Calculated properties

Co5Al4Ge in P4/mmm, No. 123 by MACE-MPA-0 (machine-learned potential) → volume per atom 11.6 Å3/atom
ZrPt5Ag2 in I4/mmm, No. 139 by SevenNet-l3i5 (machine-learned potential) → elastic constant C44 48.77 GPa, ν (Hill average) 0.372, longitudinal sound velocity vl (polycrystalline) 3.946 km/s, transverse wave speed cT in a polycrystalline solid 1.780 km/s, θD from elastic constants 233.4 K
Na3Mg4Y in P4/mmm, No. 123 by SevenNet-l3i5 (machine-learned potential) → elastic constant C44 9.33 GPa, ν (Hill average) 0.346, longitudinal sound velocity vl (polycrystalline) 3.860 km/s, transverse wave speed cT in a polycrystalline solid 1.872 km/s, θD from elastic constants 205.2 K
ZrRhP in Pnma, No. 62 by OFR2 → calculated band-gap energy 0.00 eV
RhSbS in Pmn2_1, No. 31, under uniaxial strain of -1.5% in the [100] direction by rSCAN → calculated band-gap energy 0.00 eV
Pb3Cd2S2Te3 in Cm, No. 8 by DFT-PBEsol → volume per atom 27.7 Å3/atom
CaB2O3F2 in P31m, No. 157, fixed SrB2O3F2 cell by TASK (remark: doubtful) → electron band mass 5.04 m₀
PuSi in Fm-3m, No. 225 by DFT (r2SCAN) (remark: not the ground state; doubtful) → K0 45 GPa
BaSrAgSb in F-43m, on the lattice of BaSrAgBi by hybrid DFT (HSE06) → absorption edge at α = 10 μm⁻¹ 0.867 eV, R(589 nm) 26.75 %, real part of the complex refractive index at 589 nm 2.402, optical extinction coefficient at a wavelength of 589 nm 1.242, real part of the complex refractive index at 193 nm 0.949, optical extinction coefficient at a wavelength of 193 nm 1.562
Ti2PtAl3 in Cmmm by DFT-PBEsol → density of states N(E) averaged over approximately EF ± 0.2 eV 0.690 states/eV per atom
Ca3Y in P4/mmm, No. 123 by DFT-PBEsol → formation energy 0.09 eV per atom
TaNbCo4 in P63mc, no spin by DFT-PBEsol (remark: doubtful) → density of states N(E) averaged over approximately EF ± 0.4 eV 1.463 states/eV per atom